First-principles data

We ran DFT (r2SCAN) on SrSnAs2 [R-3m, rhombohedral] and found that its density is 5.57 g/cm³, its energy above competing phases is 182 meV/atom, its cohesive energy is 3.27 eV/atom and its states at Fermi level is 0.19 per eV per atom.
When Nb3Pd2Se2S4 [R3m, rhombohedral] is calculated with DFT (r2SCAN), the density is 6.47 g/cm³, the energy above competing phases is 100 meV/atom, the cohesive energy is 4.95 eV/atom and the states at Fermi level is 0.62 per eV per atom.
When Ta6MoN7 [P-62m, hexagonal] is calculated with DFT (r2SCAN), the density is 13.45 g/cm³, the energy above competing phases is 10 meV/atom, the cohesive energy is 7.44 eV/atom and the states at Fermi level is 0.21 per eV per atom.
When Y4ThN5 [C2/m, monoclinic] is calculated with DFT (r2SCAN), the density is 7.16 g/cm³, the energy above competing phases is 7 meV/atom, the cohesive energy is 6.55 eV/atom and the states at Fermi level is 0.16 per eV per atom.
We ran SCAN on BaAcSiO3N [Pnma] and found that its density is 7.17 g/cm³.
We ran r2SCAN+U on monoclinic TiO [C2/m, monoclinic] and found that its density is 4.77 g/cm³ and its energy above competing phases is 19 meV/atom. In experiments on TiO (C2/m), the density is 4.93 g/cm³ (α, monoclinic, theoretical density).
We ran DFT (r2SCAN) on Ge3Se5 [Pmmn, orthorhombic] and found that its density is 4.88 g/cm³, its energy above competing phases is 87 meV/atom, its cohesive energy is 3.24 eV/atom and its states at Fermi level is 0.09 per eV per atom.
When Hf8Cu5Pb2 [P4/mmm, tetragonal] is calculated with DFT (r2SCAN), the density is 12.22 g/cm³, the energy above competing phases is 56 meV/atom, the cohesive energy is 5.19 eV/atom and the states at Fermi level is 0.58 per eV per atom.